crystal & space group & system & theory & remark & result & lab value \\
\hline
SrPdF$_6$ & R$\bar{3}$ & neutral hydrogen interstitial defect, 32-site supercell & PBEsol & - & net spin magnetisation per cell 1 μ_B; maximum site-projected spin moment 0.596 μ_B & - \\
CaCo4P2 & P42/mnm & neutral Co vacancy, 28-atom cell & SOGGA & - & density of states within about 0.4 eV of the Fermi energy 0.983 states/eV per atom & - \\
La$_2$Pd$_2$In & P4/mbm & substitutional platinum impurity at the palladium site, site fraction 1/12 & r2SCAN+SOC & - & density of states within about 0.4 eV of the Fermi energy 0.621 states/eV per atom & - \\
MgLaPd$_2$Ga & I$\bar{4}$m2 & neutral gallium-on-lanthanum antisite, 25-atom supercell, referenced to the pure elements & SevenNet-l3i5 (machine-learned potential) & - & energy of formation 1.66 eV & - \\
MoCoNi$_2$ & I4/mmm & - & PBEsol & - & enthalpy of formation -0.07 eV atom⁻¹ & - \\
CuTeSe & P2$_1$3 & - & PBEsol & - & enthalpy of formation -0.07 eV atom⁻¹ & - \\
NiCu$_3$Al$_2$ & P3m1 & substitutional platinum impurity at the nickel site (next to 6 Cu and 6 Ni), 25% Pt substitution & r²SCAN & doubtful & maximum site-projected spin moment 0.512 μ_B & - \\
HfNi$_6$Zn & P$\bar{6}$m2 & - & r2SCAN+rVV10 & - & magnetic moment 0.11 μ_B/atom & - \\
ordered In$_{0.25}$Ga$_{0.25}$Al$_{0.5}$P & P$\bar{4}$m2 & substitutional lead impurity at the aluminum site (site 3 of 3), site fraction 1/8 & r2SCAN+rVV10+SOC & doubtful & energy of substitution 2.79 eV & - \\
RhPd$_{14}$Ag & Amm2 & neutral rhodium-on-palladium antisite (site 3 of 7), 48-site supercell & r²SCAN & doubtful & density of states within about 0.4 eV of the Fermi energy 1.240 states/eV per atom; electron spin polarization in an energy window around E$_F$ -36.40 %; net spin magnetisation per cell 21.55 μ_B; maximum site-projected spin moment 1.439 μ_B & - \\
spinel Lu$_2$FeS$_4$ & - & substitutional aluminum impurity at the iron site, site fraction 1/4 & r²SCAN & doubtful: the run may have ended in a false, metastable or unconverged electronic or spin state & density of states within about 0.4 eV of the Fermi energy 0.233 states/eV per atom; electron spin polarization in an energy window around E$_F$ -87.11 %; net spin magnetisation per cell 11.15 μ_B; maximum site-projected spin moment 3.345 μ_B & - \\
hexagonal Y$_2$O$_3$ & P$\bar{3}$m1 & (10$\bar{1}$1) surface, 22.1-Å-thick slab & r2SCAN+D3(BJ) & - & electron affinity 1.05 eV & Y2O3 (Ia-3): electron affinity = 1.84 eV \\
CaScHf$_2$N$_4$ & Imma & (110) surface, 6.9-Å-thick slab & HSE06 & doubtful: it includes the strain energy of another functional's geometry & γ$_{surf}$ 1.31 J/m² & - \\
skutterudite EuFe$_4$P$_{12}$ & - & neutral phosphorus-on-iron antisite, 34-atom supercell, referenced to the pure elements & MACE-MPA-0 (machine-learned potential) & - & energy of formation 2.35 eV & - \\
Ba2Ag2AsSb & P-6m2 & - & r²SCAN & doubtful: the gap is so narrow that the bands may be crossed or inverted & calculated energy gap 0.10 eV & - \\
SnPb5O8 & P-1 & - & r2SCAN+rVV10 & - & volume per atom 17.7 Å3/atom & - \\